Simulation summary

According to r²SCAN, a K substitutional on Si in Ni₃Si [Pm-3m] has a net Bader charge of potassium of 0.49 e, a magnetic moment on the K atom of 0.01 μB, a defect relaxation volume of 13.4 Å^3 and a minimum K-Ni distance of 2.62 Å.